Cu (space group Fm-3m, no. 225), ruthenium as a solute on the (100) face, unreconstructed vicinal (9 -1 1) surface, steps along [011], terrace width 11.4 Å, one Ru per 7.6 Å of step length, Ru adatom at a terrace site | RPBE on rescaled PBEsol geometries (remark: relaxed with another moment than this method's) | Ru magnetic moment: 1.9 μB
amorphous Al2O3/amorphous InGaZn4O7 heterostructure, O atom (bonded to 3 Al at 1.82 to 1.96 Å; 4.5 Å from the defect's centre; 5.3 Å into the amorphous Al2O3 from the interface) at an O vacancy (charge 0; 5.1 Å into the amorphous Al2O3 from the interface) in a stack | r2SCAN ΔSCF on HSE06 geometries (remark: atoms' shifts narrowly missed their lab check; one small model of the interface; includes this model's interface dipole) | O 1s chemical shift from the average binding energy in the bulk-like region of the amorphous InGaZn4O7 in the absence of the defect: 0.52 eV